- Li2HCl (space group R-3m), (11-20) surface, 5.0 Å film: DFT (r2SCAN) distance between the film's outermost nuclei 3.746 Å